formula & symmetry & expt. & method & remark & formation energy per atom [eV per atom] \\
\hline
HgCdTeSe & No. 123 & - & MS-B86bl & doubtful: it includes the strain energy of another functional's geometry & -0.18 \\
Hf$_{2}$S$_{3}$Te & No. 156 & - & HSE06+D3(BJ) & - & -1.64 \\
BaTi$_{2}$GaO$_{6}$ & No. 8 & - & SevenNet-l3i5 (machine-learned potential) & - & -2.55 \\
BaNbSbO$_{6}$ & No. 149 & - & LDA & doubtful: it includes the strain energy of another functional's geometry & -2.62 \\
Zn$_{3}$PbHg$_{2}$S$_{6}$ & No. 1 & - & r2SCAN & - & -0.62 \\
ScTi$_{3}$N$_{4}$ & No. 194 & - & HSE06 & - & -1.86 \\
NaBeSb & No. 129 & - & PBEsol & - & -0.15 \\
cubic Laves phase LaAl2 & Fd-3m & formation enthalpy -36 kcal/mol (298 K) & vdW-DF & - & -0.51 \\